DFT results

[r²SCAN] Mg6Rh2Ag (P-3m1): calculated VBM–CBM gap = 0.00 eV
[r2SCAN+rVV10] C10H12CdN10O12 (No. 2): N 2p orbital occupancy per atom = 3.2, barycentre of the filled part of the N 2p band referenced to the valence band edge E_v = -5.79 eV, H 1s orbital occupancy per atom = 0.5, barycentre of the filled part of the H 1s band referenced to the valence band edge E_v = -7.49 eV
[r²SCAN] tantalum(IV) oxide (No. 61): average atomic basin volume of tantalum from Bader analysis = 10.2 Å³, average atomic basin volume of oxygen from Bader analysis = 12.3 Å³
[r²SCAN] AgAu6 (No. 123): electronic density of states N(E_F) with SO coupling = 0.24 per eV per atom
[r²SCAN] Ba3Ag4Ga4 (No. 71): lightness (L*) = 86, CIELAB a* = -3, b* coordinate in CIELAB colour space = 10, CIELAB chroma C* = 10
[r²SCAN] Y5S4 (No. 166): net spin moment = 0.09 μ_B/atom
[r²SCAN] Sc3Zr (No. 11): elastic shear modulus = 38.9 GPa, Young's modulus = 97.2 GPa, Poisson coefficient = 0.25, crystal density = 3.83 g/cm³, hydrostatic bulk modulus = 64.1 GPa, universal anisotropy index A^U = 0.04
[r²SCAN] SrPd4Bi (No. 216): reflectance at 450 nm = 51 %, reflectance at 550 nm = 54 %, reflectance at 633 nm = 67 %, reflectance at 650 nm = 66 %
[r²SCAN] HfZrPtCu (No. 38): spin contribution to the total magnetic moment with SOC = 0.27 μB per formula unit
[r²SCAN] Na2LiIrCl6 (No. 146): DOS effective mass m_d* of the conduction band = 15 mₑ, effective density of states at the conduction band edge at 300 K = 1.4e+21 cm⁻³, ΔE to next CB = 0.03 eV, m_h = 5.8 mₑ, density of states effective mass of holes = 15 mₑ, effective density of states in the valence band at 300 K = 1.4e+21 cm⁻³
[r2SCAN+rVV10] PdPaBr6 (No. 12): ΔE to next VB (same spin) = 0.07 eV
[r²SCAN] MoCrGa (No. 107): net spin moment = 0.00 μ_B/atom